Calculated properties

PBEsol gives the bcc Mo(110) / C54 TiSi2(001) junction (bottom first and top last, 11:4 matched surface cells, strain ε_max = 2%, close-packed directions offset by 12° from each crystal to the one above, unit cell with a shortest and c longest) (remark: the same calculation in r2SCAN missed its lab check; an idealized interface) a work of adhesion (between the lower Mo and the upper TiSi2) of 4.32 J/m². RPBE predicts that the fcc Cu(111) / D513 Cu2Al3(11-20) junction (listed from the bottom up, matched at 20:3 surface cells, strained by up to 1.6%, each crystal's close-packed rows turned from the last one's by 13°) (remark: the same calculation in r2SCAN missed its lab check; an idealized interface) has a work of adhesion (between the lower Cu and the upper Cu2Al3) of 1.89 J/m². r²SCAN predicts that the coincidence interface of W(110) with N-terminated TiN(111) (lattices matched 14:13 by surface cells, in-plane rotation 0.8°, TiN lattice strained to fit by 0.8% and -2.2%) (remark: this method missed its lab check; an idealized interface) has a work of adhesion of 4.57 J/m² and a work of separation (each face keeping its interfacial atoms) of 4.90 J/m². RPBE gives the coincidence interface of Mo(110) with TiN(001) (lattices matched 12:10 by surface cells, in-plane rotation 26.2°, TiN lattice strained to fit by -1.9% and -4.1%) (remark: the same calculation in r2SCAN missed its lab check; an idealized interface; the partner is strained, as a thick film wouldn't be) a work of adhesion of 1.59 J/m² and a work of separation (each face keeping its interfacial atoms) of 2.26 J/m². r²SCAN gives the fcc Rh(111) / 4 atomic planes of hcp Ru(0001) / fcc Rh(111) junction (listed from the bottom up, strained by up to 0.4%, close-packed rows parallel, the two leads twinned) (remark: this method missed its lab check; an idealized interface; it has moments that may be an artifact) a work of adhesion (between the Ru and the upper Rh) of 5.09 J/m². PBEsol predicts that the L12 Al3Sc(111) / 4 atomic planes of bcc Ta(110) / L12 Al3Sc(111) junction (bottom-up layer order, 4:15:4 surface meshes in the common cell, largest strain 4%, in-plane misorientation of close-packed rows 22° between layers 1 and 2 and 22° between layers 2 and 3, crystal axes of the two leads aligned) (remark: the same calculation in r2SCAN missed its lab check; an idealized interface) has a work of adhesion (between the Ta and the upper Al3Sc) of 3.18 J/m². r2SCAN+rVV10 gives the coincidence interface of tetragonal MoSi2(110) with two sheets of graphene (near-coincidence match of 4:13 surface cells, in-plane rotation 13.9°, misfit accommodated by straining graphene 2.1% and 1.8%) (remark: the same calculation in r2SCAN missed its lab check; an idealized interface) a work of adhesion of 0.48 J/m². RPBE gives the hcp Ru(0001) / 4 atomic planes of rock-salt ZrN(001) / hcp Ru(0001) junction (listed from the bottom up, matched at 5:3:5 surface cells, strained by up to 1.4%, each crystal's close-packed rows turned from the last one's by 14° then 14°) (remark: the same calculation in r2SCAN missed its lab check; an idealized interface) a work of adhesion (between the ZrN and the upper Ru) of 1.70 J/m².